Computed values

KCO2H in Cmcm (+1% biaxial strain in the (100) plane) was studied in r2SCAN, where its electron effective mass m* equals 1.89 m_0.
Within r2SCAN+D4, nitronium nitrate (N$_2$O$_5$) in P6$_3$/mmc (at 0.5 gigapascals) is found to have an electron effective mass m* of 8.16 m_0.
Within TASK, AlBiO$_3$ in C2/m (under biaxial strain of +2% in the (001) plane) is found to have an electron effective mass m* of 0.80 m_0.
CO$_2$ in Pbcn was studied in r2SCAN+D3(BJ), where its electron effective mass m* equals 0.71 m_0.
C5H6N2O5 in P-1 was studied in HSE06+D3(BJ) (remark: doubtful), where its electron effective mass m* equals 6.92 m_0.
ScCuS$_2$ in R$\bar{3}$m was studied in revTPSS, where its electron effective mass m* equals 0.68 m_0.
3R-MoSe$_2$ (uniaxial strain ∥ [0001]: -1%) was studied in LAK, where its electron effective mass m* equals 0.58 m_0. In the lab, MoSe2 (P63/mmc) shows an electron mass of 0.8 m_e (monolayer).
Be3CdHg3S7 in R3m was studied in PBEsol (remark: doubtful: the gap is so narrow that the bands may be inverted), where its electron effective mass m* equals 0.09 m_0.